Formula; Symmetry; System; Method; Remark; Change in the relaxed work of separation per C atom (its segregation energy from the crystal to the new surface, negative if it embrittles) [eV]; Relative change in the relaxed work of separation (from the pure crystal's) [%]; Relaxed work of separation (both faces together) [J/m²]
CoSi2; Fm-3m; (111) cleavage with C replacing Si atoms at the fracture plane, fluorite (C1) structure, 2.05 C atoms/nm², i.e. 1 per 4 primitive cells of the cleavage plane, no net charge in the cell, fracture between atomic planes separated by 1.53 Å, both surfaces terminated by Si; RPBE on rescaled r2SCAN geometries; "not checked against measurements; may be of another magnetic state"; -0.72; -8.7; 2.40